Simulation summary

We ran DFT (r2SCAN) on Hf$_{0.4}$La$_{0.25}$Ti$_{0.25}$Al$_{0.1}$O$_{1.82}$ glass (remark: a learned potential made the glass) and found that its ε(0) is 20.6.
We ran r²SCAN with HSE06's shift on melt-quenched amorphous Hf–Al–Zr–O (21.6 at.% Hf, 9.4 at.% Al, 3.8 at.% Zr and 65.1 at.% O) (remark: a learned potential made the glass) and found that its calculated Tauc gap energy E$_T$ is 5.50 eV and its refractive index at 633 nm is 2.039.
We ran r²SCAN with HSE06's shift on amorphous Ta93Te7 oxide (remark: a learned potential made the glass) and found that its calculated Tauc gap energy E$_T$ is 4.50 eV and its refractive index at 633 nm is 2.098.
When amorphous La56Sr19Zr17Ti8 oxide is calculated with r²SCAN+rVV10 (remark: a learned potential made the glass), the density is 5.644 g/cm^3, the Young's modulus (Y) is 80.1 GPa, the mean cationic coordination number ⟨CN⟩ is 6.32, the mean nearest-neighbour bond distance is 2.389 Å and the formation energy per atom is -3.57 eV atom⁻¹.
When Ge$_{0.48}$Se$_{0.27}$Sb$_{0.17}$S$_{0.08}$ glass is calculated with r²SCAN with HSE06's shift (remark: a learned potential made the glass), the refractive index at 1550 nm is 4.334.
We ran r²SCAN+rVV10 on Si$_{0.52}$Y$_{0.37}$Al$_{0.11}$O$_{1.76}$ glass (remark: a learned potential made the glass) and found that its density is 3.562 g/cm^3, its Young's modulus (Y) is 83.8 GPa, its mean cationic coordination number ⟨CN⟩ is 4.93, its mean nearest-neighbour bond distance is 1.978 Å and its formation energy per atom is -3.33 eV atom⁻¹.
We ran r²SCAN+rVV10 on silicon boron oxynitride glass (B/(Si+B) = 0.08, N/(N+O) = 0.59) (remark: a learned potential made the glass) and found that its density is 2.761 g/cm^3, its Young's modulus (Y) is 177 GPa, its mean cationic coordination number ⟨CN⟩ is 3.89, its mean nearest-neighbour bond distance is 1.687 Å and its formation energy per atom is -1.71 eV atom⁻¹.
When Te$_{0.62}$Si$_{0.2}$Ge$_{0.18}$ glass is calculated with DFT (r2SCAN) (remark: a learned potential made the glass), the ε(0) is 15.7.
We ran r²SCAN+rVV10 on Se$_{0.51}$As$_{0.49}$ glass (remark: a learned potential made the glass) and found that its density is 4.468 g/cm^3, its Young's modulus (Y) is 17.0 GPa, its average coordination number is 2.49 and its formation energy per atom is -0.0184 eV atom⁻¹.
We ran DFT (r2SCAN) on Al$_{0.57}$Y$_{0.33}$Hf$_{0.1}$O$_{1.55}$ glass (remark: a learned potential made the glass) and found that its ε(0) is 12.5.
When Se$_{0.545}$As$_{0.34}$Ge$_{0.115}$ glass is calculated with a learned potential, the density is 4.138 g/cm^3, the number density (ρ$_N$) is 32.42 atoms/nm³ and the average coordination number is 2.586.
When Se$_{0.65}$Si$_{0.35}$ glass is calculated with r²SCAN with HSE06's shift (remark: a learned potential made the glass; this method failed a lab check: Tauc gap, between like materials), the calculated Tauc gap energy E$_T$ is 2.62 eV.